Calculations on the reaction Mo(CH2CHCH2)Cp(CO)2* + O* → Mo(CH2CHCH2)(CO)2* + cyclo[CH(O)CHCHCHCH]* on Mo(321) with harmonic transition-state theory on RPBE//rev-vdW-DF2 (remark: an adsorbate's ring lies on the surface, and has nearly left its metal; the barrier may be far too high, as the path may not begin at the reactant's lowest pose; only an estimate, as no saddle converged) yield a log10(k_f/s⁻¹) at 200 °C, per site at unit coverages of -14.1, a log10(k_f/s⁻¹) at 300 °C, per site at unit coverages of -9.4 and a log10(k_f/s⁻¹) at 400 °C, per site at unit coverages of -6.1. With harmonic transition-state theory on rev-vdW-DF2, we obtain for the reaction Rh(C2H4)2(Cp)* → Rh(cyclo[CCHCHCHCH])(C2H4)2* + H* on Rh(211) (remark: this method missed its lab check on barriers; an adsorbate's ring lies on the surface, and has nearly left its metal; the barrier may be far too high, as the path may not begin at the reactant's lowest pose; only an estimate, as no saddle converged) a decadic logarithm of the forward rate coefficient in s⁻¹ at 200 °C of 10.7, a decadic logarithm of the forward rate coefficient in s⁻¹ at 300 °C of 11.3, a decadic logarithm of the forward rate coefficient in s⁻¹ at 400 °C of 11.7 and a log10 k_b (s⁻¹ per site, unit coverages) at 300 °C of -2.8. Calculations on the reaction Ir(cyclo[C(CHCH3)CHCHCHCH])(chd)* → Ir(chd)* + cyclo[C(CHCH3)CHCHCHCH]* on Ir(111) (chd: 1,3-cyclohexadiene) with harmonic transition-state theory on optB88-vdW//rev-vdW-DF2 (remark: the same calculation in rev-vdW-DF2 missed its lab check on barriers; an adsorbate's ring lies on the surface, and has nearly left its metal) yield a decadic logarithm of the forward rate coefficient in s⁻¹ at 200 °C of 8.8, a decadic logarithm of the forward rate coefficient in s⁻¹ at 300 °C of 9.8 and a decadic logarithm of the forward rate coefficient in s⁻¹ at 400 °C of 10.5. With harmonic transition-state theory on RPBE//rev-vdW-DF2, we obtain for the reaction Co(tmeda)Cl2* → Co(CH3N(CH3)CH2CHN(CH3)CH3)Cl2* + H* on Si-terminated CoSi2(111) precovered with 8.1 Cl per nm² (1.49 nm² cell, tmeda: tetramethylethylenediamine) (remark: the surface itself rearranges; the barrier may be far too high, as the path may not begin at the reactant's lowest pose; may be too fast, as any rise to the separated fragments isn't counted) a decadic logarithm of the forward rate coefficient in s⁻¹ at 200 °C of -21.2, a decadic logarithm of the forward rate coefficient in s⁻¹ at 300 °C of -15.2 and a decadic logarithm of the forward rate coefficient in s⁻¹ at 400 °C of -11.0. With harmonic transition-state theory on optB88-vdW//rev-vdW-DF2, we obtain for the HF* → F* + H* step on Si-terminated NbSi2(10-12) carrying a preadsorbed fluorine density of 16.3 per nm² (supercell area of 1.53 nm²) (remark: the same calculation in rev-vdW-DF2 missed its lab check on clean surfaces' barriers; the surface itself rearranges; the layer has a lower arrangement that the search missed; the barrier may be too high, as the path starts above the reactants' lowest state; the layer rearranges into a higher form than its reference, and a lower one may exist; may include a further rebuilding of the surface) a decadic logarithm of the forward rate coefficient in s⁻¹ at 200 °C of -0.9, a decadic logarithm of the forward rate coefficient in s⁻¹ at 300 °C of 1.3 and a decadic logarithm of the forward rate coefficient in s⁻¹ at 400 °C of 2.8. With harmonic transition-state theory on optB88-vdW//rev-vdW-DF2, we obtain for the reaction Mo(N(CH3)2)4* → Mo(N(CH3)2)3* + N(CH3)2* on Si-terminated tetragonal MoSi2(112) (remark: the same calculation in rev-vdW-DF2 missed its lab check on barriers; the barrier may be far too high, as the path may not begin at the reactant's lowest pose; no saddle, as the path falls straight to the products; further bonds break past the saddle) a decadic logarithm of the forward rate coefficient in s⁻¹ at 200 °C of 9.7, a decadic logarithm of the forward rate coefficient in s⁻¹ at 300 °C of 10.2, a decadic logarithm of the forward rate coefficient in s⁻¹ at 400 °C of 10.6 and a log10 k_b (s⁻¹ per site, unit coverages) at 300 °C of -11.8. Calculations on Al(CH2CHCH2)(CH3)* dissociation to Al(CH2CHCH2)* + CH3* on NiAl(100)-Al with harmonic transition-state theory on r2SCAN+rVV10//rev-vdW-DF2 (remark: the same calculation in rev-vdW-DF2 missed its lab check on barriers) yield a decadic logarithm of the forward rate coefficient in s⁻¹ at 200 °C of 9.8, a decadic logarithm of the forward rate coefficient in s⁻¹ at 300 °C of 10.2, a decadic logarithm of the forward rate coefficient in s⁻¹ at 400 °C of 10.5 and a log10 k_b (s⁻¹ per site, unit coverages) at 300 °C of 5.0. Calculations on the reaction Ru(C6H6)(chd)* → Ru(C6H6)* + chd* on Ru(10-15) precovered with 1.2 chd per nm² (1.69 nm² cell, chd: 1,3-cyclohexadiene) with harmonic transition-state theory on optB88-vdW//rev-vdW-DF2 (remark: the same calculation in rev-vdW-DF2 missed its lab check on clean surfaces' barriers; an adsorbate's ring lies on the surface, and has nearly left its metal; DFT didn't follow the whole path; may be too fast, as any rise to the separated fragments isn't counted) yield a decadic logarithm of the forward rate coefficient in s⁻¹ at 200 °C of 11.5, a decadic logarithm of the forward rate coefficient in s⁻¹ at 300 °C of 11.7 and a decadic logarithm of the forward rate coefficient in s⁻¹ at 400 °C of 11.8. Calculations on the reaction Si2Cl6* → 2 SiCl3* on Co/Si-terminated CoSi(100) precovered with 2.6 CH2CHCH2 per nm² (1.17 nm² cell) with harmonic transition-state theory on rev-vdW-DF2 (remark: this method missed its lab check on clean surfaces' barriers; it may split as it lands; may be too fast, as any rise to the separated fragments isn't counted) yield a decadic logarithm of the forward rate coefficient in s⁻¹ at 200 °C of -2.1, a decadic logarithm of the forward rate coefficient in s⁻¹ at 300 °C of 0.6 and a decadic logarithm of the forward rate coefficient in s⁻¹ at 400 °C of 2.4. With harmonic transition-state theory on r2SCAN+rVV10//rev-vdW-DF2, we obtain for the dissociation of adsorbed Al(CH3)F2 into adsorbed Al(CH3)F and F on Pt(111) (remark: the same calculation in rev-vdW-DF2 missed its lab check on barriers; a bond is so stretched that an adsorbate may be little more than its pieces) a decadic logarithm of the forward rate coefficient in s⁻¹ at 200 °C of -2.2, a decadic logarithm of the forward rate coefficient in s⁻¹ at 300 °C of 0.5, a decadic logarithm of the forward rate coefficient in s⁻¹ at 400 °C of 2.4 and a log10 k_b (s⁻¹ per site, unit coverages) at 300 °C of 13.1. With harmonic transition-state theory on r2SCAN+rVV10//rev-vdW-DF2, we obtain for dissociation of adsorbed SiH2OCH(CH3)2 into adsorbed CH3CH(CH3)O and SiH2 on Si/Ti-terminated C54-TiSi2(131) (axis setting a < b < c) (remark: the same calculation in rev-vdW-DF2 missed its lab check on barriers) a decadic logarithm of the forward rate coefficient in s⁻¹ at 200 °C of 10.2, a decadic logarithm of the forward rate coefficient in s⁻¹ at 300 °C of 10.7, a decadic logarithm of the forward rate coefficient in s⁻¹ at 400 °C of 11.0 and a log10 k_b (s⁻¹ per site, unit coverages) at 300 °C of 7.4. With harmonic transition-state theory on optB88-vdW//rev-vdW-DF2, we obtain for the reaction Hf(HCl)NCl* → HfNCl* + HCl* on Hf/N-terminated HfN(100) (remark: the same calculation in rev-vdW-DF2 missed its lab check on barriers; freeing the products takes more than this barrier; a reactant or product has no intact minimum) a decadic logarithm of the forward rate coefficient in s⁻¹ at 200 °C of 10.3, a decadic logarithm of the forward rate coefficient in s⁻¹ at 300 °C of 10.7 and a decadic logarithm of the forward rate coefficient in s⁻¹ at 400 °C of 11.0.